DFT results

r2SCAN run on ZnCrIrO6 [P42nm] finished: largest spin moment within a sphere = 1.68 μB, best other order less best altermagnet = -11 meV per magnetic atom
r2SCAN run on Cs2Gd4Cu4S9 [C2/m] finished: largest spin moment within a sphere = 6.96 μB
r2SCAN run on CrFe5Ir6 [Immm] finished: largest spin moment within a sphere = 3.27 μB
r2SCAN+rVV10 run on K3InPa2Te6 [C2/m] finished: largest spin moment within a sphere = 1.04 μB
r2SCAN+U run on Ba2YCu2InO7 [P4/mmm] finished: largest spin moment within a sphere = 0.57 μB
r2SCAN+U run on Zn2NiSbO6 [P21/m] finished: largest spin moment within a sphere = 1.17 μB, best other order less best altermagnet = -18 meV per magnetic atom
r2SCAN run on NpRh3 [Pm-3m] finished: largest spin moment within a sphere = 2.74 μB
r2SCAN+U run on Cu5Mn2O2(PO4)4 [C2] finished: largest spin moment within a sphere = 3.29 μB